Calculated properties

Calculations on Au1 La2 N1 in Pnma with r²SCAN+rVV10 yield a CIELAB lightness L* of 60, a CIELAB a* (+ red, − green) of 8, a CIE b* of 6 and a C* of 10.